Simulation summary

Formula	Space group	System	Functional	Isotropic ¹³C hyperfine coupling a [MHz]	Axial ¹³C hyperfine coupling b (A∥ = a + 2b) [MHz]	Net spin on the atom (in its Voronoi cell) [electrons]
beta-SiC	-	Cu_Si center, 3C polytype, charge +1, spin 1, about C3v symmetry, nucleus: C with 4 Si at 1.88 to 1.89 Å, 4.76 Å from the atom with the most spin, mean of 6 alike	DD-PBE0 on HSE06 geometries	5.22	2.21	0.038
C	Fd-3m, cubic	(B_C–N_C) defect complex, charge -1, spin 1/2, about Cs symmetry, nucleus: C with 4 C at 1.48 to 1.55 Å, 1.48 Å from the atom with the most spin, mean of 2 alike	PBEsol on HSE06 geometries	-14.0	0.94	0.004